FeNiZn2 intermetallic (P4mm), Os atom occupying a Fe lattice site (Os_Fe), on 1 of 8 sublattice sites by DFT-HSE06 => density of states within about 0.4 eV of the Fermi energy 0.277 states/eV per atom, spin polarization around the Fermi energy -24.71 %, M_tot per cell 26.05 μ_B, largest single-site spin moment (m_max) 3.257 μ_B
La2Rh3ZnP4 (P-4m2) by HSEsol => density of states within about 0.4 eV of the Fermi energy 0.264 states/eV per atom
L12 TaRh3 (Pm-3m), Al substituting for Rh, 16.7% Al by DFT-r2SCAN => density of states within about 0.4 eV of the Fermi energy 0.490 states/eV per atom
strontium silver germanide (SrAg4Ge2) (P2/m) by DFT (LDA) => density of states within about 0.4 eV of the Fermi energy 0.335 states/eV per atom
sodium chromium molybdenum oxide (Na2CrMoO4) (P2/m), Sb atom occupying a Mo lattice site (Sb_Mo), on 1 of 4 sublattice sites by r2SCAN+rVV10 (remark: doubtful: the cells may be in different spin or electronic states, so their differences needn't come from the stated change) => density of states within about 0.4 eV of the Fermi energy 0.029 states/eV per atom, spin polarization around the Fermi energy 18.81 %, M_tot per cell 17 μ_B
cobalt nickel copper silicide (CoNiCuSi) (F-43m), Ir atom occupying a Co lattice site (Ir_Co), on 1 of 8 sublattice sites by HISS => density of states within about 0.4 eV of the Fermi energy 0.247 states/eV per atom, spin polarization around the Fermi energy -18.11 %
Ni3AgCu4 intermetallic (Pmm2), Cd atom occupying an Ag lattice site (Cd_Ag), on 1 of 4 sublattice sites by DFT-r2SCAN => density of states within about 0.4 eV of the Fermi energy 0.776 states/eV per atom, spin polarization around the Fermi energy -41.30 %, largest single-site spin moment (m_max) 0.523 μ_B
Nb2WMo intermetallic (F-43m) by DFT-HSE06 => density of states within about 0.4 eV of the Fermi energy 0.538 states/eV per atom